Simulation summary

Crystal  System  Method  Remark  Lower limit of log10 of the uptake rate on Cu(110) over that on SiO2 (250 °C)  Lower limit of log10 of the uptake rate on Cu(110) over that on SiO2 (350 °C)  Upper limit of log10 of the uptake rate on Cu(110) over that on SiO2 (250 °C)  Upper limit of log10 of the uptake rate on Cu(110) over that on SiO2 (350 °C)
clean Cu(110) vs. amorphous SiO₂ with 4.1 OH/nm²  initial uptake of HfCl4 with no inhibitor, gas-phase precursor at a pressure of 10 Pa  transition-state theory on optB88-vdW//r2SCAN+rVV10 (no better than guessing on published processes)  r2SCAN+rVV10 missed its lab check on sticking probabilities; first steps on ideal surfaces, not a film's selectivity; one patch of a glass that a learned potential made; the limits are for a further step that takes 1 s or no time; the slab has a lower form; this approach missed its lab check on selectivity; uptake on Cu(110) may be too high  -4.2  -6.0  0.0  0.1